Relaxed structures from a DFT study of these cases:
- tetrakis(dimethylamido)hafnium adsorbed on a full inhibitor layer of butanoic acid (bound by nPrCOOH + OH* → C4H7O2* + H2O; 5.0 per nm²) on amorphous HfO2 with 6.7 OH per nm²
- the reaction [C4H7O2]* + Hf(NMe2)4 → NMe2* + [C4H7O2]Hf(NMe2)3* (Hf(NMe2)4 = tetrakis(dimethylamido)hafnium) at a full inhibitor layer of butanoic acid (bound by nPrCOOH + OH* → C4H7O2* + H2O; 5.0 per nm²) on amorphous HfO2 with 6.7 OH per nm²
- the reaction Hf(NMe2)4 → HfC8H24N4(H)* (in which the surface's O-H bond parts, with what it took from the surface in brackets; Hf(NMe2)4 = tetrakis(dimethylamido)hafnium) at a full inhibitor layer of butanoic acid (bound by nPrCOOH + OH* → C4H7O2* + H2O; 5.0 per nm²) on amorphous HfO2 with 6.7 OH per nm²
- the reaction O-H* + Hf(NMe2)4 → O-Hf(NMe2)3* + HNMe2 (Hf(NMe2)4 = tetrakis(dimethylamido)hafnium) at a full inhibitor layer of butanoic acid (bound by nPrCOOH + OH* → C4H7O2* + H2O; 5.0 per nm²) on amorphous HfO2 with 6.7 OH per nm²
- tetrakis(dimethylamido)hafnium adsorbed on a full inhibitor layer of butanoic acid (bound by nPrCOOH + OH* → C4H7O2* + H2O; 5.0 per nm²), less one molecule per cell, on amorphous HfO2 with 6.7 OH per nm²
- the reaction Hf(NMe2)4 → HfC8H24N4(H)* (in which the surface's O-H bond parts, with what it took from the surface in brackets; Hf(NMe2)4 = tetrakis(dimethylamido)hafnium) at a full inhibitor layer of butanoic acid (bound by nPrCOOH + OH* → C4H7O2* + H2O; 5.0 per nm²), less one molecule per cell, on amorphous HfO2 with 6.7 OH per nm²
- the reaction O-H* + Hf(NMe2)4 → O-Hf(NMe2)3* + HNMe2 (Hf(NMe2)4 = tetrakis(dimethylamido)hafnium) at a full inhibitor layer of butanoic acid (bound by nPrCOOH + OH* → C4H7O2* + H2O; 5.0 per nm²), less one molecule per cell, on amorphous HfO2 with 6.7 OH per nm²
- the reaction [C4H7O2]* + Hf(NMe2)4 → NMe2* + [C4H7O2]Hf(NMe2)3* (Hf(NMe2)4 = tetrakis(dimethylamido)hafnium) at a full inhibitor layer of butanoic acid (bound by nPrCOOH + OH* → C4H7O2* + H2O; 5.0 per nm²), less one molecule per cell, on amorphous HfO2 with 6.7 OH per nm²

They can include metastable forms and reference structures, such as a clean host or a free molecule. Learned potentials proposed many of the starting structures, and made any amorphous part.

A slab (C24H50Hf28O69), relaxed in r2SCAN+rVV10 with the first 49 atoms held:
171
Lattice="11.0452 0 0 -0.3012 10.8186 0 0 0 30" pbc="T T F"
H 3.936 6.808 6
O 4.147 7.473 6.655
H 0.503 1.544 7.021
H 2.618 3.776 7.005
O 1.034 0.885 7.479
O 1.971 3.436 7.627
H 6.892 8.544 7.691
O 1.544 9.102 7.87
O 9.528 8.735 8.066
Hf 3.057 7.979 8.209
H 4.377 10.627 8.22
O 2.018 6.307 8.3
O 4.565 9.685 8.312
O 6.901 8.257 8.61
Hf -0.088 9.996 8.559
O 10.165 4.413 8.75
Hf 2.333 1.742 8.914
O 4.261 1.958 8.916
Hf 1.026 4.792 8.981
H 6.879 6.044 8.958
O 9.872 0.572 9.287
O 6.962 5.309 9.578
O 7.571 2.533 9.751
Hf 8.725 8.243 9.782
O 1.72 0.124 9.932
Hf 5.617 9.168 10.042
O 1.548 3.061 10.13
Hf 8.717 4.309 10.109
O 3.958 7.954 10.117
Hf 5.618 2.347 10.356
O 9.403 6.454 10.389
O 10.53 9.066 10.431
O 5.564 0.263 10.567
Hf 8.797 1.012 10.78
O 7.66 9.826 10.836
O 0.983 5.385 10.872
O 5.046 4.194 10.951
O 6.887 7.56 10.973
O 9.74 2.813 11.216
Hf 6.206 5.764 11.69
O 1.466 8.172 11.661
Hf 0.733 10.249 11.7
Hf -0.152 6.857 11.828
Hf 0.517 3.438 11.92
O 7.726 4.499 11.956
O 4.279 2.079 12.061
O 6.846 1.814 12.203
Hf 3.387 7.977 12.179
O 5.192 9.052 12.168
O 10.006 0.183 12.21
O 1.034 1.508 12.369
O 4.171 6.122 12.377
O 10.274 5.027 12.56
O 2.82 10.177 12.572
Hf 5.199 0.317 12.694
O 9.368 8.115 12.739
Hf 4.038 3.95 12.793
Hf 7.341 8.692 12.788
O 2.078 4.062 13.243
O 6.769 6.844 13.479
Hf 7.506 3.147 13.561
O 5.788 4.296 13.612
O 6.646 10.433 13.62
O 0.419 9.922 13.679
O 0.393 6.863 13.868
Hf 10.743 1.048 13.959
O 8.832 1.695 14.196
O -0.081 3.123 14.179
O 2.917 8.139 14.261
Hf 10.268 5.13 14.53
O 4.304 0.314 14.618
Hf 10.072 8.617 14.681
Hf 2.213 10.06 14.677
O 8.331 4.69 14.77
O 6.484 1.915 14.894
O 7.915 8.697 14.888
O 3.81 3.072 14.963
O 1.532 1.188 15.145
H 5.851 4.65 15.148
Hf 1.805 3.228 15.156
Hf 7.926 0.186 15.316
O 9.61 10.524 15.33
Hf 7.483 6.61 15.395
O 9.522 6.812 15.5
Hf 1.709 6.928 15.486
O 0.854 5.007 15.713
O 3.399 5.939 15.809
H 5.187 8.165 15.751
O 0.788 8.702 15.778
Hf 4.89 1.703 15.946
O 6.122 5.006 16.054
O 5.695 7.571 16.317
O 5.796 10.61 16.551
O 2.863 9.822 16.778
O 8.217 1.663 16.922
Hf 4.715 5.913 17.169
O 2.008 3.209 17.303
O 7.908 6.597 17.525
O 7.631 9.895 17.486
O 3.641 1.016 17.581
O 6.184 2.347 17.577
C 7.457 2.36 17.638
C 6.417 10.117 17.59
O 1.398 6.909 17.652
C 2.802 10.687 17.687
H 0.29 9.678 17.859
O 3.927 4.11 17.98
H 0.612 0.592 18.08
C 2.824 3.518 18.204
H 8.092 4.259 18.165
H 10.248 3.342 18.386
C 8.097 3.276 18.646
C 2.153 6.878 18.647
O 3.425 6.919 18.584
C 0.515 10.46 18.587
C 7.371 6.495 18.658
H 5.064 8.935 18.657
O 6.15 6.224 18.84
C 5.623 9.861 18.836
H 9.642 1.806 18.933
C 2.015 10.384 18.927
H 4.886 10.662 18.921
C 9.519 2.883 19.062
H 2.27 9.377 19.268
H 7.421 3.351 19.503
H 9.622 10.3 19.515
H 1.785 2.337 19.607
C 2.492 3.17 19.626
H 2.581 0.275 19.713
H 9.156 6.043 19.653
H 8.695 7.704 19.741
H 7.929 0.736 19.791
C 8.29 6.689 19.834
C 10.672 10.331 19.815
H 4.273 2.053 20.027
H 1.944 4.024 20.043
H 0.842 5.899 19.965
C 1.504 6.773 20.005
H 7.277 9.093 19.965
H 0.821 7.623 20.101
C 6.442 9.777 20.114
H -0.16 9.415 20.373
H 0.061 0.352 20.505
C 3.709 2.868 20.49
C 9.824 3.256 20.508
H 4.376 3.734 20.486
C 7.271 0.318 20.554
H 6.452 1.026 20.713
H 9.77 4.334 20.674
H 10.823 2.927 20.803
H 5.814 9.347 20.9
H 3.173 5.879 21.016
H 9.107 2.787 21.188
C 7.686 6.45 21.205
C 2.46 6.692 21.182
H 3.063 7.604 21.22
H 7.406 5.396 21.297
H 6.757 7.017 21.294
H 7.843 0.245 21.481
H 2.648 1.637 21.931
C 3.307 2.509 21.913
H 9.588 6.275 22.24
H 8.909 7.901 22.249
C 8.655 6.839 22.313
H 2.771 3.335 22.389
H 4.179 2.279 22.528
H 1.135 5.564 22.477
C 1.719 6.489 22.496
H 1.024 7.309 22.689
H 2.409 6.429 23.339
H 8.233 6.655 23.302

A slab (C32H74Hf29N4O69), relaxed in r2SCAN+rVV10 with the first 49 atoms held:
208
Lattice="11.0452 0 0 -0.3012 10.8186 0 0 0 35" pbc="T T F"
H 3.936 6.808 6
O 4.147 7.473 6.655
H 0.503 1.544 7.021
H 2.618 3.776 7.005
O 1.034 0.885 7.479
O 1.971 3.436 7.627
H 6.892 8.544 7.691
O 1.544 9.102 7.869
O 9.528 8.735 8.066
Hf 3.057 7.979 8.209
H 4.377 10.627 8.22
O 2.018 6.307 8.3
O 4.565 9.685 8.311
O 6.901 8.257 8.61
Hf -0.088 9.996 8.559
O 10.165 4.413 8.75
Hf 2.333 1.742 8.914
O 4.261 1.958 8.916
Hf 1.026 4.792 8.981
H 6.879 6.044 8.958
O 9.872 0.572 9.287
O 6.962 5.309 9.578
O 7.571 2.533 9.751
Hf 8.725 8.243 9.782
O 1.72 0.124 9.932
Hf 5.617 9.168 10.042
O 1.548 3.061 10.13
Hf 8.717 4.309 10.109
O 3.958 7.954 10.117
Hf 5.618 2.347 10.356
O 9.403 6.454 10.389
O 10.53 9.066 10.431
O 5.564 0.263 10.567
Hf 8.797 1.012 10.78
O 7.66 9.826 10.836
O 0.983 5.385 10.872
O 5.046 4.194 10.951
O 6.887 7.56 10.973
O 9.74 2.813 11.216
Hf 6.206 5.764 11.69
O 1.466 8.172 11.661
Hf 0.733 10.249 11.7
Hf -0.152 6.857 11.828
Hf 0.517 3.438 11.92
O 7.726 4.499 11.956
O 4.279 2.079 12.061
O 6.846 1.814 12.203
Hf 3.387 7.977 12.179
O 5.192 9.052 12.168
O 10.018 0.17 12.202
O 1.036 1.506 12.375
O 4.169 6.126 12.373
O 10.28 5.028 12.575
O 2.844 10.189 12.569
Hf 5.194 0.328 12.702
Hf 4.037 3.952 12.794
O 9.372 8.096 12.757
Hf 7.346 8.701 12.772
O 2.066 4.066 13.232
O 6.772 6.853 13.453
Hf 7.484 3.163 13.557
O 5.79 4.329 13.598
O 6.651 10.435 13.61
O 0.436 9.904 13.688
O 0.4 6.865 13.898
Hf 10.743 1.038 13.956
O 8.829 1.69 14.162
O -0.081 3.12 14.202
O 2.853 8.128 14.232
Hf 10.326 5.135 14.545
O 4.306 0.426 14.619
Hf 2.268 10.077 14.635
Hf 10.106 8.596 14.706
O 8.349 4.705 14.789
O 6.5 1.95 14.923
O 3.808 3.11 14.913
O 7.911 8.661 14.884
O 1.532 1.174 15.141
Hf 1.812 3.205 15.148
Hf 7.926 0.179 15.289
H 5.565 5.049 15.289
Hf 7.554 6.592 15.305
O 9.607 10.507 15.309
O 9.573 6.782 15.592
Hf 1.737 6.954 15.585
O 0.911 5.004 15.73
O 0.763 8.693 15.858
Hf 4.91 1.818 15.999
O 5.972 5.503 16.061
O 3.409 6.114 16.06
O 2.983 9.773 16.626
O 5.824 10.712 16.576
O 8.344 1.65 16.857
O 1.983 3.093 17.311
H 8.187 4.468 17.348
H 10.272 2.913 17.436
O 7.512 7.065 17.39
O 7.668 9.937 17.433
H 0.233 10.255 17.351
O 6.375 2.48 17.533
C 7.642 2.5 17.453
O 3.715 0.908 17.579
Hf 4.582 6.061 17.598
C 6.506 10.338 17.616
C 2.849 10.586 17.565
O 4.085 3.701 17.715
O 1.304 6.8 17.899
C 2.952 3.288 18.094
C 8.363 3.663 18.069
O 4.664 7.801 18.194
H 0.708 0.91 18.285
C 9.847 3.449 18.288
H 10.356 4.417 18.311
C 0.482 10.64 18.339
C 7.394 6.539 18.529
H 1.926 9.127 18.736
C 1.917 10.213 18.672
O 6.438 5.802 18.885
C 1.774 6.26 18.921
H 9.429 6.825 18.935
H 5.506 0.479 18.969
H 7.844 3.953 18.983
H 9.531 10.199 19.033
C 5.922 10.478 18.984
O 2.966 5.84 19.076
H 5.356 9.545 19.115
H 10.726 8.977 19.437
C 10.562 10.056 19.356
H 9.661 1.654 19.459
H 2.333 1.926 19.55
C 2.733 2.943 19.545
C 8.493 6.906 19.495
H 8.084 0.508 19.605
C 10.091 2.651 19.559
H 8.37 7.986 19.646
H 2.241 10.656 19.621
H 3.687 8.443 19.675
H 0.105 2.52 19.773
H 0.175 5.214 19.765
H 4.793 2.518 19.889
H 1.936 3.582 19.925
C 6.994 10.714 20.043
C 0.825 6.031 20.094
H 0.176 6.904 20.169
H 5.784 7.684 20.184
H 7.483 9.773 20.315
C 3.976 3.023 20.409
H 9.616 3.13 20.423
H 10.689 10.5 20.353
H 4.295 4.067 20.506
C 3.408 8.566 20.744
H 9.214 5.317 20.759
C 8.519 6.157 20.822
H 2.338 8.423 20.895
H 6.399 1.599 21.013
H 7.538 5.705 20.987
H 3.895 6.648 21.108
H 3.702 9.561 21.092
C 6.768 0.607 21.279
H 2.41 5.181 21.254
C 5.617 7.72 21.264
C 1.448 5.666 21.442
N 4.166 7.545 21.519
H 3.495 1.339 21.683
H 5.927 8.691 21.652
H 5.937 0.07 21.751
C 3.739 2.403 21.78
H 0.421 3.789 21.779
H 6.164 6.925 21.766
H 9.928 7.423 21.893
H 7.557 0.739 22.027
H 1.654 6.582 22.011
C 8.902 7.057 21.992
H 8.26 7.942 22.032
H 2.902 2.88 22.299
C 0.586 4.738 22.292
H 4.622 2.478 22.418
H 10.654 5.172 22.501
H 0.483 9.145 22.676
H 2.003 10.021 22.86
H 8.823 6.54 22.955
H 1.06 4.519 23.254
H 3.207 5.254 23.418
C 1.261 9.422 23.4
Hf 3.822 7.944 23.672
H 6.872 9.998 23.69
H 4.675 4.411 23.901
H 5.326 0.825 24.028
N 1.871 8.249 24.009
H 0.095 7.11 24.07
H 6.569 8.299 24.062
N 4.875 9.553 24.249
H 0.804 10.073 24.158
C 3.896 5.097 24.257
C 6.31 9.326 24.349
H 3.738 0.234 24.541
C 4.812 0.078 24.647
N 4.46 6.357 24.714
C 0.906 7.444 24.729
H 3.33 4.588 25.051
H 1.387 6.56 25.153
H 6.667 9.477 25.377
H 6.255 5.551 25.483
H 0.453 8.011 25.554
H 5.083 0.269 25.694
C 5.408 6.18 25.791
H 5.8 7.143 26.12
H 4.936 5.695 26.655

A slab (C32H74Hf29N4O69), relaxed in r2SCAN+rVV10 with the first 49 atoms held:
208
Lattice="11.0452 0 0 -0.3012 10.8186 0 0 0 35" pbc="T T F"
H 3.936 6.808 6
O 4.147 7.473 6.655
H 0.503 1.544 7.021
H 2.618 3.776 7.005
O 1.034 0.885 7.479
O 1.971 3.436 7.627
H 6.892 8.544 7.691
O 1.544 9.102 7.869
O 9.528 8.735 8.066
Hf 3.057 7.979 8.209
H 4.377 10.627 8.22
O 2.018 6.307 8.3
O 4.565 9.685 8.311
O 6.901 8.257 8.61
Hf -0.088 9.996 8.559
O 10.165 4.413 8.75
Hf 2.333 1.742 8.914
O 4.261 1.958 8.916
Hf 1.026 4.792 8.981
H 6.879 6.044 8.958
O 9.872 0.572 9.287
O 6.962 5.309 9.578
O 7.571 2.533 9.751
Hf 8.725 8.243 9.782
O 1.72 0.124 9.932
Hf 5.617 9.168 10.042
O 1.548 3.061 10.13
Hf 8.717 4.309 10.109
O 3.958 7.954 10.117
Hf 5.618 2.347 10.356
O 9.403 6.454 10.389
O 10.53 9.066 10.431
O 5.564 0.263 10.567
Hf 8.797 1.012 10.78
O 7.66 9.826 10.836
O 0.983 5.385 10.872
O 5.046 4.194 10.951
O 6.887 7.56 10.973
O 9.74 2.813 11.216
Hf 6.206 5.764 11.69
O 1.466 8.172 11.661
Hf 0.733 10.249 11.7
Hf -0.152 6.857 11.828
Hf 0.517 3.438 11.92
O 7.726 4.499 11.956
O 4.279 2.079 12.061
O 6.846 1.814 12.203
Hf 3.387 7.977 12.179
O 5.192 9.052 12.168
O 10.018 0.171 12.201
O 1.036 1.506 12.375
O 4.17 6.126 12.373
O 10.279 5.027 12.574
O 2.844 10.189 12.568
Hf 5.195 0.328 12.702
Hf 4.036 3.953 12.792
O 9.373 8.097 12.756
Hf 7.345 8.698 12.773
O 2.065 4.068 13.229
O 6.775 6.85 13.455
Hf 7.484 3.163 13.558
O 5.79 4.328 13.597
O 6.65 10.433 13.61
O 0.436 9.906 13.688
O 0.402 6.864 13.894
Hf 10.742 1.037 13.957
O 8.828 1.689 14.165
O -0.082 3.119 14.2
O 2.856 8.128 14.231
Hf 10.327 5.136 14.543
O 4.304 0.431 14.616
Hf 2.27 10.078 14.633
Hf 10.108 8.596 14.706
O 8.349 4.704 14.792
O 6.501 1.951 14.924
O 3.807 3.113 14.912
O 7.91 8.659 14.885
O 1.53 1.174 15.14
Hf 1.811 3.205 15.145
Hf 7.922 0.176 15.29
H 5.565 5.053 15.276
Hf 7.558 6.591 15.311
O 9.605 10.505 15.311
O 9.577 6.783 15.587
Hf 1.739 6.953 15.584
O 0.909 5.004 15.728
O 0.765 8.692 15.858
Hf 4.91 1.823 16
O 5.971 5.501 16.053
O 3.408 6.11 16.062
O 2.99 9.775 16.623
O 5.811 10.72 16.567
O 8.344 1.633 16.869
O 1.981 3.1 17.3
H 0.244 10.362 17.272
H 8.231 4.446 17.379
O 7.538 7.02 17.406
O 7.638 9.909 17.425
O 6.381 2.486 17.532
C 7.648 2.488 17.466
H 10.286 2.847 17.502
O 3.708 0.913 17.576
Hf 4.59 6.059 17.593
C 6.485 10.335 17.607
C 2.841 10.592 17.557
O 4.085 3.694 17.718
O 1.31 6.804 17.893
C 2.947 3.289 18.089
C 8.381 3.635 18.099
O 4.698 7.802 18.172
H 0.687 0.945 18.314
C 9.859 3.399 18.342
C 0.462 10.674 18.292
H 10.382 4.36 18.358
C 7.397 6.506 18.549
C 1.886 10.225 18.647
H 1.878 9.138 18.703
O 6.434 5.775 18.897
C 1.782 6.275 18.92
H 9.488 10.2 18.896
H 5.508 0.515 18.955
H 7.85 3.93 19.005
H 9.425 6.816 18.98
C 5.909 10.501 18.976
O 2.975 5.858 19.076
H 5.328 9.582 19.123
H 10.658 8.928 19.199
C 10.509 10.012 19.225
H 9.649 1.621 19.54
H 2.291 1.938 19.535
C 2.712 2.946 19.537
C 8.481 6.884 19.529
H 8.084 0.513 19.576
C 10.079 2.619 19.628
H 2.198 10.657 19.604
H 8.342 7.962 19.68
H 3.642 8.477 19.665
H 0.16 5.268 19.771
H 0.09 2.489 19.86
H 4.763 2.487 19.886
H 1.925 3.6 19.914
C 6.991 10.733 20.025
C 0.835 6.065 20.098
H 5.744 7.739 20.108
H 0.21 6.956 20.178
H 7.472 9.789 20.301
H 10.621 10.353 20.264
C 3.95 2.993 20.412
H 9.595 3.113 20.478
H 4.283 4.031 20.534
C 3.384 8.595 20.734
H 9.2 5.292 20.789
C 8.51 6.136 20.856
H 2.318 8.442 20.904
H 6.419 1.636 20.983
H 7.529 5.69 21.032
H 3.894 6.681 21.083
H 3.674 9.592 21.079
H 2.422 5.2 21.242
C 5.611 7.766 21.196
C 6.782 0.644 21.258
C 1.461 5.682 21.44
N 4.167 7.58 21.49
H 3.417 1.292 21.639
H 5.926 8.735 21.585
H 5.95 0.119 21.742
H 6.176 6.967 21.672
C 3.694 2.344 21.766
H 0.437 3.799 21.754
H 9.932 7.41 21.9
H 7.577 0.778 21.998
H 1.668 6.59 22.021
C 8.91 7.038 22.02
H 8.264 7.919 22.07
H 2.871 2.833 22.297
C 0.605 4.739 22.281
H 4.578 2.374 22.406
H 10.674 5.169 22.505
H 0.583 9.118 22.813
H 8.854 6.521 22.983
H 2.114 9.975 22.997
H 1.087 4.505 23.235
H 3.222 5.284 23.386
C 1.378 9.361 23.531
H 4.722 4.392 23.621
H 6.955 9.99 23.609
Hf 3.934 7.904 23.671
H 6.679 8.282 23.951
H 5.411 0.796 24.052
C 4.007 5.058 24.119
H 0.211 7.028 24.117
N 1.99 8.16 24.079
N 4.985 9.518 24.238
C 6.425 9.299 24.275
H 0.944 9.988 24.321
H 3.852 0.182 24.624
N 4.646 6.276 24.592
C 4.931 0.033 24.677
C 1.033 7.331 24.778
H 3.532 4.499 24.938
H 6.495 5.393 25.102
H 1.514 6.427 25.158
H 6.823 9.427 25.291
C 5.702 6.013 25.543
H 0.594 7.866 25.632
H 5.247 0.205 25.716
H 6.149 6.946 25.889
H 5.317 5.478 26.421

A slab (C28H68Hf29N4O68), relaxed in r2SCAN+rVV10 with the first 49 atoms held:
197
Lattice="11.0452 0 0 -0.3012 10.8186 0 0 0 32.5" pbc="T T F"
H 3.936 6.808 6
O 4.147 7.473 6.655
H 0.503 1.544 7.021
H 2.618 3.776 7.005
O 1.034 0.885 7.479
O 1.971 3.436 7.627
H 6.892 8.544 7.691
O 1.544 9.102 7.869
O 9.528 8.735 8.066
Hf 3.057 7.979 8.209
H 4.377 10.627 8.22
O 2.018 6.307 8.3
O 4.565 9.685 8.312
O 6.901 8.257 8.61
Hf -0.088 9.996 8.559
O 10.165 4.413 8.75
Hf 2.333 1.742 8.914
O 4.261 1.958 8.916
Hf 1.026 4.792 8.981
H 6.879 6.044 8.958
O 9.872 0.572 9.287
O 6.962 5.309 9.578
O 7.571 2.533 9.751
Hf 8.725 8.243 9.782
O 1.72 0.124 9.932
Hf 5.617 9.168 10.042
O 1.548 3.061 10.13
Hf 8.717 4.309 10.109
O 3.958 7.954 10.117
Hf 5.618 2.347 10.356
O 9.403 6.454 10.389
O 10.53 9.066 10.431
O 5.564 0.263 10.567
Hf 8.797 1.012 10.78
O 7.66 9.826 10.836
O 0.983 5.385 10.872
O 5.046 4.194 10.951
O 6.887 7.56 10.973
O 9.74 2.813 11.216
Hf 6.206 5.764 11.69
O 1.466 8.172 11.661
Hf 0.733 10.249 11.7
Hf -0.152 6.857 11.828
Hf 0.517 3.438 11.92
O 7.726 4.499 11.956
O 4.279 2.079 12.061
O 6.846 1.814 12.203
Hf 3.387 7.977 12.179
O 5.192 9.052 12.168
O 10.008 0.195 12.227
O 1.031 1.513 12.374
O 4.175 6.127 12.369
O 10.275 5.021 12.575
O 2.796 10.18 12.582
Hf 5.208 0.316 12.69
Hf 4.032 3.949 12.799
O 9.377 8.123 12.754
Hf 7.355 8.699 12.781
O 2.066 4.084 13.223
O 6.79 6.845 13.453
Hf 7.505 3.144 13.559
O 5.79 4.292 13.603
O 6.667 10.44 13.612
O 0.422 9.914 13.703
O 0.367 6.863 13.864
Hf 10.776 1.068 13.986
O 8.854 1.718 14.22
O -0.046 3.147 14.235
O 2.947 8.123 14.248
O 4.338 0.185 14.622
Hf 10.232 5.136 14.554
Hf 10.075 8.6 14.707
Hf 2.192 10.069 14.701
O 8.3 4.686 14.789
O 6.469 1.884 14.869
O 3.822 2.933 14.881
O 7.912 8.713 14.891
O 1.581 1.219 15.138
H 5.821 4.689 15.064
Hf 1.85 3.344 15.169
Hf 7.942 0.2 15.313
O 9.628 10.528 15.343
O 3.276 5.434 15.423
Hf 7.434 6.628 15.38
Hf 1.787 6.867 15.38
O 9.475 6.813 15.528
H 5.23 8.418 15.724
O 0.764 5.068 15.815
O 0.811 8.602 15.816
Hf 4.871 1.624 15.91
O 6.027 5.092 15.977
O 5.562 7.586 16.079
O 5.796 10.584 16.561
O 8.147 1.689 16.942
Hf 4.463 5.981 16.873
O 2.739 10.018 16.874
O 2.865 7.305 17.201
O 2.007 3.222 17.321
H 2.779 8.263 17.36
O 6.106 2.436 17.488
O 7.701 6.649 17.533
O 7.653 9.882 17.457
C 7.375 2.454 17.575
C 6.431 10.055 17.568
O 3.708 1.136 17.713
C 3.013 0.087 17.783
H 0.215 9.811 17.801
H 0.434 0.733 17.883
H 8.42 4.243 17.928
O 3.682 4.46 18.105
C 2.663 3.718 18.267
C 8 3.43 18.532
C 0.338 10.657 18.481
O 5.79 6.288 18.634
C 7.018 6.596 18.587
H 4.623 9.565 18.563
H 9.871 2.401 18.706
C 5.672 9.724 18.814
C 1.802 10.691 18.955
H 7.211 3.859 19.154
H 6.059 8.79 19.22
H 0.903 7.937 19.255
H 9.391 10.437 19.263
C 9.093 2.781 19.372
H 2.047 9.732 19.427
H 5.752 0.953 19.464
C 10.406 10.567 19.642
H 2.269 0.66 19.691
H 1.497 2.658 19.694
C 2.236 3.462 19.682
H 0.784 6.231 19.651
H 8.114 7.982 19.698
H 8.681 6.351 19.844
C 7.765 6.951 19.847
H 3.463 7.839 19.777
C 6.111 0.006 19.875
H 8.678 1.908 19.884
H 10.177 4.579 19.907
H 1.714 4.371 20.006
H 3.213 6.118 20.043
H 7.173 0.135 20.107
C 0.798 7.237 20.096
H 10.727 0.659 20.247
H 10.644 9.73 20.304
H 3.833 2.223 20.417
C 9.688 3.732 20.395
H 4.183 3.938 20.439
C 3.164 7.098 20.534
C 3.399 3.203 20.637
H -0.183 7.41 20.551
H 3.974 10.327 20.915
H 10.435 3.229 21.014
H 8.921 4.13 21.066
H 6.066 7.329 21.102
N 1.851 7.368 21.085
C 5.035 10.469 21.137
C 7.027 6.811 21.164
H 6.786 5.758 21.343
H 3.918 7.113 21.323
H 5.4 9.54 21.582
H 5.419 0.439 21.889
H 0.841 0.592 22.102
C 2.954 3.288 22.088
H 0.087 5.112 22.244
H 8.046 8.443 22.154
H 2.143 2.587 22.301
H 2.582 4.292 22.314
C 7.86 7.377 22.307
H 8.835 6.884 22.37
H 2.099 10.627 22.367
C 1.432 0.025 22.837
H 3.774 3.068 22.774
Hf 1.504 7.891 23.027
H 9.541 10.383 23.06
N 0.461 9.628 23.246
C -0.096 5.157 23.318
H 7.365 7.259 23.273
H 9.866 5.05 23.483
H 1.628 0.694 23.69
H 5.025 6.846 23.653
H 0.386 4.279 23.778
H 3.497 5.963 23.755
C 10.198 9.892 23.795
N 0.409 6.395 23.857
N 3.309 8.052 23.959
H 9.718 8.96 24.101
H 4.994 9.321 24.087
C 4.047 6.82 24.159
H 3.432 10.105 24.371
C 3.997 9.185 24.533
H 10.249 10.554 24.673
H 4.232 6.619 25.225
C 0.175 6.514 25.283
H 10.146 6.5 25.522
H 4.142 9.066 25.617
H 0.58 7.459 25.666
H 0.652 5.7 25.85
